Simulation summary

formula & system & theory & remark & result \\
\hline
PH$_{3}$(a) → PH$_{2}$(a) + H(a) on CoAl(110)-Al/Co & - & RPBE//rev-vdW-DF2 & the saddle is mainly another motion than the bond's breaking & forward activation barrier from the adsorbed reactant 0.11 eV; E$_{TS}$ relative to the gas-phase reactant -1.05 eV \\
conversion of the ring species cyclo[C(CH$_{3}$)N(CH$_{3}$)SiHN(CH$_{3}$)]* to cyclo[C(CH$_{3}$)N(CH$_{3}$)SiN(CH$_{3}$)]* with release of H* onto Ir(111) & - & optB88-vdW//rev-vdW-DF2 & the same calculation in rev-vdW-DF2 missed its lab check & forward activation barrier from the adsorbed reactant 1.16 eV \\
CO* → C* + O* on Al/Rh-terminated RhAl(110) & - & rev-vdW-DF2 & this method missed its lab check & forward activation barrier from the adsorbed reactant 2.69 eV; E$_{TS}$ relative to the gas-phase reactant 0.81 eV \\
H$_{2}$* → 2 H* on Cp-precovered Mo(110) (2.3 Cp/nm²) & 1.75 nm² cell & r²SCAN+rVV10//rev-vdW-DF2 & the same calculation in rev-vdW-DF2 missed its lab check on clean surfaces' barriers; an adsorbed state may be short-lived & forward activation barrier from the adsorbed reactant 0.01 eV \\
CHOH(ads) → HCO(ads) + H(ads) on Si-terminated PtSi(011) (axes b < a < c) & - & rev-vdW-DF2 & this method missed its lab check & forward activation barrier from the adsorbed reactant 0.40 eV \\
the reaction CCHCHC(C)O* → CCHCHCC* + O* on Rh(211) & - & r²SCAN+rVV10//rev-vdW-DF2 & the same calculation in rev-vdW-DF2 missed its lab check; the slab's lower magnetic state isn't used & forward activation barrier from the adsorbed reactant 1.63 eV \\
reaction Al(hfac)I2* → Al(hfac)I* + I* on Al-terminated θ-CuAl2(001) & hfac: hexafluoroacetylacetonate & optB88-vdW//rev-vdW-DF2 & the same calculation in rev-vdW-DF2 missed its lab check; an adsorbate has partly split; an earlier saddle may be higher; the top lies below the separated reactants or products & forward activation barrier from the adsorbed reactant -0.02 eV \\
Al(CH$_{3}$)$_{2}$ClF(a) → Al(CH$_{3}$)$_{2}$F(a) + Cl(a) on IrAl(110)-Al/Ir & - & RPBE//rev-vdW-DF2 & only an estimate, as no saddle converged & forward activation barrier from the adsorbed reactant 0.57 eV \\
SiBr$_{3}$CH$_{3}$(a) → SiBr$_{3}$(a) + CH$_{3}$(a) at the Si-terminated MoSi$_{2}$(112) surface, tetragonal polymorph & - & rev-vdW-DF2 & this method missed its lab check & forward activation barrier from the adsorbed reactant 1.54 eV; E$_{TS}$ relative to the gas-phase reactant 1.00 eV \\
surface reaction CHC(O)NC_ads → CNCO_ads + CH_ads over Ru(10-15) & - & optB88-vdW//rev-vdW-DF2 & the same calculation in rev-vdW-DF2 missed its lab check & forward activation barrier from the adsorbed reactant 0.72 eV \\
reaction Al(CH3CH(CH2)CH3)(dmap)* → Al(CH3CH(CH2)CH3)* + dmap* on Al/Ni-terminated NiAl(110) & dmap: 1-dimethylamino-2-propoxide & optB88-vdW//rev-vdW-DF2 & the same calculation in rev-vdW-DF2 missed its lab check; the saddle has no imaginary mode on a rigid slab; a much lower path may exist; DFT didn't follow the whole path & forward activation barrier from the adsorbed reactant 1.41 eV \\
the reaction CH3NC(CH2)N* → CH2CN* + CH3N* on Al-terminated RuAl(100) & - & r²SCAN+rVV10//rev-vdW-DF2 & the same calculation in rev-vdW-DF2 missed its lab check & forward activation barrier from the adsorbed reactant 1.55 eV \\
SiClF$_{3}$* dissociation into SiF$_{3}$* and Cl* on the Si-terminated C49-TiSi$_{2}$(021) surface (a < c < b) & - & RPBE//rev-vdW-DF2 & the saddle is mainly another motion than the bond's breaking; the reactant is unbound in this method, so this means little & forward activation barrier from the adsorbed reactant 0.77 eV \\
cleavage of Ni(CH$_{2}$CHCH$_{2}$)$_{2}$* into Ni(CH$_{2}$CHCH$_{2}$)* and CH$_{2}$CHCH$_{2}$* on δ-Ni$_{2}$Si(100) terminated by Ni (axis convention b < a < c) & - & rev-vdW-DF2 & this method missed its lab check & forward activation barrier from the adsorbed reactant 0.16 eV; E$_{TS}$ relative to the gas-phase reactant -2.71 eV \\
elementary step Ta(CH$_{2}$)(CH$_{3}$)* + * → Ta(CH$_{3}$)* + CH$_{2}$* on Al-terminated Al$_{3}$Ta(110) & - & r²SCAN+rVV10//rev-vdW-DF2 & the same calculation in rev-vdW-DF2 missed its lab check; the saddle has no imaginary mode on a rigid slab & forward activation barrier from the adsorbed reactant 1.14 eV \\
SiHF$_{2}$* → SiF$_{2}$* + H* on the Si-terminated NiSi$_{2}$(111) surface & - & optB88-vdW//rev-vdW-DF2 & the same calculation in rev-vdW-DF2 missed its lab check & forward activation barrier from the adsorbed reactant 0.94 eV \\
scission of surface-bound Co(CO)(NO) into surface-bound Co(NO) and CO on the Co/Si termination of CoSi(100) & - & rev-vdW-DF2 & this method missed its lab check & forward activation barrier from the adsorbed reactant 0.39 eV \\
surface reaction CH$_{3}$CH$_{2}$CH_ads → CH$_{3}$CH$_{2}$C_ads + H_ads on NiSi(010) terminated by both Ni and Si atoms (axis convention b < a < c) & - & rev-vdW-DF2 & this method missed its lab check & forward activation barrier from the adsorbed reactant 0.84 eV \\
the reaction Mo(HCl)NCl2* → MoNCl2* + HCl* on Mo/N-terminated β-Mo2N(001) & - & rev-vdW-DF2 & this method missed its lab check; a bond is so stretched that an adsorbate may be little more than its pieces & forward activation barrier from the adsorbed reactant 0.10 eV \\
the reaction SiBr2I* → SiBrI* + Br* on Si-terminated NbSi2(10-12) & - & RPBE//rev-vdW-DF2 & - & forward activation barrier from the adsorbed reactant 0.29 eV \\
*CH$_{3}$N(CH$_{2}$)NH$_{2}$ → *CH$_{2}$N(CH$_{2}$)NH$_{2}$ + *H over Cu(111) & - & r²SCAN+rVV10//rev-vdW-DF2 & the same calculation in rev-vdW-DF2 missed its lab check & forward activation barrier from the adsorbed reactant 1.15 eV \\
dissociation of adsorbed Al(CH$_{3}$CH(CH$_{2}$)CH$_{3}$)2Br into adsorbed Al(CH$_{3}$CH(CH$_{2}$)CH$_{3}$)2 and Br on Al-terminated Al$_{3}$Ti(110) & - & r²SCAN+rVV10//rev-vdW-DF2 & the same calculation in rev-vdW-DF2 missed its lab check & forward activation barrier from the adsorbed reactant 0.08 eV; E$_{TS}$ relative to the gas-phase reactant -1.46 eV \\
acetylacetonate dissociation into CH$_{3}$C(O)CHC(CH$_{2}$)O and H on the Al/Sc-terminated (111) surface of Al$_{3}$Sc & acac: acetylacetonate & RPBE//rev-vdW-DF2 & - & forward activation barrier from the adsorbed reactant 1.09 eV \\
*CH$_{3}$C(C)NH$_{2}$ → *CH$_{2}$C(C)NH$_{2}$ + *H over Co(0001) & - & RPBE//rev-vdW-DF2 & the program warned about an electronic state & forward activation barrier from the adsorbed reactant 1.24 eV \\